DFT results

Compound	Symmetry	Case	Method	Remark	Result
4H-silicon carbide	-	F interstitial defect next to B at the Si position, 4H polytype, charge 0, Cs symmetry, local vibrational mode: the 4th highest of 4, in a phonon gap	r²SCAN	its lab check passed, but had no case like this; the structure may be metastable in r2SCAN	isotopic shift Δν in the harmonic approximation (¹⁰B relative to ¹¹B at the B atom of the defect) 8.5 cm^-1
amorphous mixed oxide of indium, gallium and zinc in the atomic proportions 4:2:3	-	Ga atom (with a share of the trapped electrons; neighbours O at 1.87, 1.90 and 1.97 Å; nearest metal In at 2.65 Å; 1.51 Å from the defect) at an O vacancy (charge 0; the missing O was bonded to 1 In and 2 Ga; nearest metals Ga at 1.5 Å, In at 1.7 Å, Ga at 2.9 Å, In at 3.0 Å and Zn at 3.2 Å)	HSE06 ΔSCF on r²SCAN geometries	not checked against measurements; a learned potential made the glass	gallium 2p core-level binding energy minus its mean value in the film without defects -0.41 eV
polar orthorhombic (Pca21) Hf$_{0.25}$Zr$_{0.75}$O$_{2}$ with Ge on 3.12% of the cation sites	-	stress-free, one quasi-random Zr24Hf7GeO64 cell	DFT-LDA	-	one third of the trace of the static dielectric tensor at fixed strain 24.0; static dielectric tensor component ε$_{11}$ at fixed strain, with 1 along the long axis a 20.5; b-axis static k value at fixed strain 26.2; κ along the polar axis c (static, fixed strain) 25.3
Cl-covered Si(001)-2×1	-	reaction Si2H6(g) + Cl* → SiH3* + SiH3Cl(g) (exchange with a surface group; the two bonds swap partners) at a surface Ge atom next to Si, 2.36 nm² cell	r²SCAN+rVV10	-	interatomic distance of the newly created Si-Ge bond in the reaction product 2.39 angstrom
single Cu adatom on a pseudomorphic Ni bilayer on Cu(100)	-	-	transition-state theory on PBEsol	not checked against measurements; the added element's arrangement is assumed	surface-diffusion hop rate per path, lowest-barrier direction, 25 °C 43 s⁻¹; surface-diffusion hop rate per path, lowest-barrier direction, 100 °C 6700 s⁻¹; surface-diffusion hop rate per path, lowest-barrier direction, 250 °C 2.1e+06 s⁻¹; surface-diffusion hop rate per path, lowest-barrier direction, 400 °C 5.2e+07 s⁻¹
reaction C2* → 2 C* on Si-terminated tetragonal MoSi2(112)	-	-	optB88-vdW//rev-vdW-DF2	the same calculation in rev-vdW-DF2 missed its lab check; the surface itself rearranges; a much lower path may exist	barrier height from the adsorbed reactant to the transition state 1.98 eV
reaction of aqueous Si(OH)$_{4}$ with C$_{2}$H$_{2}$O$_{4}$ to form Si(C$_{2}$HO$_{4}$)(OH)$_{3}$(H$_{2}$O)	-	ligand, in any protonation state: oxalate	ωB97M-V/SMD//B3LYP-D4 with no outer waters	not checked against measurements, and ωB97M-V/SMD's mean absolute error on binding constants is 8.1 log units	log K$_{eq}$ at 25 °C -7.6; Δ$_{r}$G° at 25 °C 43.7 kJ mol⁻¹
low-density a-InGaZnO$_{4}$ model with ρ = 4.75 g·cm⁻³	-	In atom (neighbours O at 2.09, 2.18, 2.19, 2.34, 2.34 and 2.40 Å; nearest metal Ga at 2.99 Å; 5.04 Å from the defect) at an O vacancy (charge +1; the missing O was bonded to 2 In and 1 Zn; nearest metals In at 2.1 Å, Zn at 2.5 Å, In at 2.5 Å, Ga at 3.1 Å and Ga at 3.6 Å)	LAK on r²SCAN geometries	not checked against measurements; a learned potential made the glass; the isotropic part lacks core polarization; this form is never the stable one in HSE06	isotropic part of the ¹¹⁵In hyperfine tensor 224 MHz; smallest-magnitude principal value of the ¹¹⁵In hyperfine tensor 217 MHz; ¹¹⁵In hyperfine interaction along the principal axis of second-strongest coupling 217 MHz; principal ¹¹⁵In hyperfine coupling constant of greatest magnitude 239 MHz
boron-doped wurtzite Al$_{0.75}$Sc$_{0.25}$N (8.33% of cation sites)	-	(0001) film at +2% biaxial strain, one quasi-random Al32Sc12B4N48 cell, lowest unconstrained path found for polarization reversal in 48 formula units	DFT-LDA	not checked against measurements	ferroelectric switching energy barrier 38.4 meV per formula unit
Li-V co-doped wurtzite AlN with 4.17% Li and 4.17% V on the cation sites	-	stress-free, one quasi-random Al44Li2V2N48 cell, single domain	r²SCAN+rVV10	-	frozen-ion piezoelectric stress coefficient e33 -0.47 C m⁻²; e33 (internal-strain contribution) 2.09 C m⁻²; elastic stiffness coefficient C33, clamped-ion contribution 454 GPa
As2Se3	C2/m	W on As's site, on the 4i site with 6 Se neighbours at a mean 2.68 Å	r²SCAN+rVV10 with HSE06 band edges	this method missed its lab check on levels	zero-phonon transition energy for electron capture by the q = +3 defect 0.67 eV
amorphous InGaO_x (In/Ga = 1/1)	-	O atom (bonded to 2 In and 1 Ga; 2.77 Å from the defect) at interstitial H (charge -1; as a hydroxyl; nearest metals In at 2.6 Å, In at 2.7 Å, Ga at 2.8 Å, In at 2.8 Å and In at 3.0 Å)	HSE06 on r²SCAN geometries	such values missed their lab check; a learned potential made the glass; the structure isn't a minimum in HSE06; metals trap two of the electrons, and in HSE06 such forms are almost never as stable as charge +1; includes a lasting rearrangement of the glass	¹⁷O quadrupolar coupling constant C_Q 5.57 MHz
W(110)/amorphous HfO$_{2}$/W(110) stack	-	O atom (bonded to 3 Hf at 2.04 to 2.27 Å; 3.5 Å into the amorphous HfO2 from the electrode's outer plane) in a stack	LAK ΔSCF on r²SCAN geometries	atoms' shifts narrowly missed their lab check; one small model of the interface; the stack has a lower, rebuilt form; the oxide's binding energies are probably too high	E$_{B}$(O 1s) relative to E$_{F}$, calibrated to one measured peak 530.87 eV
slab model of the orthorhombic Pca21 HfO$_{2}$ (011) surface (free-standing, 8 cation layers)	-	polar axis c, with 1 × (O replaced by NH) on each face per 37 Å² cell	r²SCAN+rVV10	not checked against measurements; it may have no barrier to the lower form; only metastable	mean QTAIM charge of the cations in cation plane 7 from the surface at the positive end of the polarization 2.62 e; mean QTAIM charge of the cations in cation plane 8 from the surface at the positive end of the polarization 2.57 e
the aqueous cleavage of the Si-Si bond of SiH(OH)-SiH2 in the ring SiH(OH)(SiH2)3 (a cluster model of amorphous silicon) by F⁻	-	3 further explicit waters, etchant at 1 mol/L, associative path	r²SCAN-D4/SMD//B3LYP-D4	this method missed its lab check	Gibbs energy of activation at 25 °C taken as the largest increase from the reactants or any preceding minimum 33.7 kJ mol⁻¹; log10 of the pseudo-first-order Eyring rate constant per bond in s⁻¹ at 25 °C and 1 mol/L etchant 6.9
the gas-phase reaction YCp3 + HF → YCp2F + CpH	-	-	ωB97M(2)//PBE0-D3(BJ)	not checked against measurements	reaction enthalpy ΔH$_{r}$ at T = 298 K -33.7 kJ mol⁻¹
amorphous InZnO_x (In/Zn = 1/3)	-	mean spectrum of 8 random O atoms, defect-free, quenched sample 2, 1 eV broadening, energy scale calibrated to ZnO's measured peak	r²SCAN with a full core hole	not checked against measurements; a learned potential made the glass	cross section at the 1st of 2 maxima in the O K-edge NEXAFS spectrum 0.92 Mb; oxygen K-edge photoabsorption cross section at peak 2 of 2 0.80 Mb
gaseous MgI(NH2)	-	name: amidoiodomagnesium	ωB97M-V//ωB97X-D3(BJ)	-	cation relaxation energy (E$_{relaxed}$ − E$_{neutral}$ geometry) -0.28 eV; anion energy change on optimisation from the neutral molecule's geometry -0.51 eV
TiCpCl3 adsorbed on N/Ti-terminated TiN(100)	-	-	detailed balance with unit sticking on r²SCAN+rVV10//rev-vdW-DF2	the same calculation in rev-vdW-DF2 missed its lab check on binding energies	common logarithm of the desorption rate coefficient k$_{des}$ in s⁻¹ at 200 °C -9.5; common logarithm of the desorption rate coefficient k$_{des}$ in s⁻¹ at 300 °C -4.9; common logarithm of the desorption rate coefficient k$_{des}$ in s⁻¹ at 400 °C -1.7
Si–P pair (neutral atoms, isolated)	-	lowest electronic state found, relative to the separate atoms	scalar-relativistic ωB97M-V	not checked against measurements	interatomic potential at 1.5 Å 2.675 eV; interatomic potential at 1.6 Å -0.323 eV; interatomic potential at 1.8 Å -3.111 eV
dimerized Si(100)-(2×1) surface saturated with one H atom per dimer atom	-	reaction Si-H* + AsH3 → Si-AsH2* + H2, 1.18 nm² cell, gas at 10 Pa	transition-state theory on HSE06-D3(BJ)//r²SCAN+rVV10	r2SCAN+rVV10 missed its lab check on sticking probabilities; with estimated vibrations	decadic logarithm of the rate coefficient in s⁻¹ for reaction out of the adsorbed state at 250 °C -7.2
adsorbed SiH$_{4}$ on clean RuAl(110)	-	coverage 1.00 per nm², reacted: split into SiH2 (on Ru) and 2 × H (on Ru), 2 Si-H bonds opened	r²SCAN+rVV10	-	q$_{Bader}$(adsorbate), summed over its original atoms -0.44 e; adsorption-induced work function change 0.18 eV
C$_{6}$H$_{6}$_ads on iridium (211)	-	-	detailed balance with unit sticking on optB88-vdW//rev-vdW-DF2	the same calculation in rev-vdW-DF2 missed its lab check on binding energies	common logarithm of the desorption rate coefficient k$_{des}$ in s⁻¹ at 200 °C -8.3; common logarithm of the desorption rate coefficient k$_{des}$ in s⁻¹ at 300 °C -3.8; common logarithm of the desorption rate coefficient k$_{des}$ in s⁻¹ at 400 °C -0.7
vacancy-compensated Pb-doped Pca2₁ HfO$_{2}$, Pb on 3.12% of cation sites and vacancies on 1.56% of O sites	-	stress-free, one quasi-random Hf31PbO63 cell, uniform polarization reversal with the polar and spacer layers swapping roles	HSE06 on r²SCAN+rVV10 geometries	another path to the same state is lower	calculated band-gap energy (at the transition state) 4.52 eV